- CaMg₂OsH₈ (space group No. 164): DFT (r2SCAN) average volume per atom 9.6 Å^3/atom